DFT results

With r2SCAN, we obtain for PdTi₅ in No. 65 a cell volume per atom of 16.5 Å3/atom.
Calculations on BrCsFI in No. 139 with HISS (remark: doubtful: it includes the strain energy of another functional's geometry) yield an energy relative to the composition-weighted average of CsI₂F and CsBr₂F in their P4/mmm forms of -14.76 meV/atom.
Calculations on B incorporated on the C sublattice (next to 2 Ta and 4 Ti) in C₄TaTi₃ in No. 221 (1/16 substitution) with r2SCAN (remark: doubtful) yield a substitution energy of 0.78 eV.
Calculations on As incorporated on the Ge sublattice in Fe₃GeSn₂ in No. 191 (1/6 substitution) with WC (remark: not the ground state) yield a density of states within about 0.4 eV of the Fermi energy of 0.865 states/eV per atom, an electron spin polarization in an energy window around EF of -27.02 %, a net spin magnetization integrated over the cell of 35.64 Bohr magnetons and a maximum atom-resolved spin moment of 2.060 Bohr magnetons.
With r2SCAN+rVV10, we obtain for neutral antisite Al on the Zr sublattice in AlCo₂Zr₂ in No. 127 (supercell size: 30 atoms) a density of states within about 0.4 eV of the Fermi energy of 0.922 states/eV per atom.
Calculations on a (100) slab of AsCsK₂O₄ in No. 121 (12.7 Å thick film) with HSE06 yield a calculated minimum direct energy gap of 4.437 eV.
Calculations on Ag incorporated on the Si sublattice in wurtzite-stannite Cu₂MgSe₄Si (1/4 substitution) with HSE06 yield a calculated largest gap near EF of 1.787 eV and a calculated energy gap between occupied and unoccupied states of 0.000 eV.
Calculations on a (112̄0) slab of MoN₄WZn₂ in No. 187 (5.8 Å thick film) with rev-vdW-DF2 yield a calculated bandgap energy of 0.00 eV.
With rev-vdW-DF2, we obtain for Br₄CdGe in No. 12 an electron band mass of 0.44 m0.
Calculations on SrAl2S4 in I422 with r2SCAN yield a bulk modulus of 40 GPa.
Calculations on In substituting for Pb in Ti6Pb2O in P-3m1 (1 in 6) with HSE06 yield a density of states within about 0.4 eV of the Fermi energy of 0.609 states/eV per atom.
Calculations on a two-dimensional (2D) nanosheet of ClHgTe in No. 2 (2 layers thick) with r2SCAN+D3(BJ) yield a cleavage energy of 0.40 J m⁻².
Calculations on Ti4AuInC2 in P-6m2 with PET-OMat-S (machine-learned potential) yield a lowest q = 0 optical phonon frequency ν_opt (minus sign if imaginary) of 59.19 1/cm.
Calculations on Ga₂Mg₂S₂Se₃ in No. 164 with PET-OMat-S+D3(BJ) (machine-learned potential) yield a formation enthalpy of -1.01 eV atom⁻¹.
Calculations on AsS₅Sc₆ in No. 12 with rev-vdW-DF2 yield a calculated bandgap energy of 0.00 eV.
Calculations on Co incorporated on the Ni sublattice (next to 2 Ag, 4 Cu, 4 Ni and 2 Sn) in AgCu₄Ni₈Sn₃ in No. 47 (1/16 substitution) with r2SCAN+rVV10 yield a substitution energy of 0.81 eV.